Computed values

V2AlC MAX phase, +1% strain applied along the [0001] axis / r²SCAN / N(E) within ~0.2 eV of E_F 0.545 states/eV per atom / E_strain 1.104 meV/atom / tension-positive uniaxial stress 2.935 GPa
Ba2InNbO6 (P4/mmm, #123) / GGA-PBEsol / polycrystalline shear modulus in the Voigt-Reuss-Hill approximation 83.14 GPa / E_Hill 210.1 GPa / second-order elastic constant C11 295.7 GPa / second-order elastic constant C12 92.71 GPa / second-order elastic constant C13 82.07 GPa / second-order elastic constant C33 236.2 GPa
MnCoPtPd (Pmm2, #25) / GGA-PBE / atomic volume 14.0 Å³/atom
LuGaO3 (P3m1, #156), (0001) in-plane biaxial strain of -1.2% / GGA-PBEsol / static k value 12.5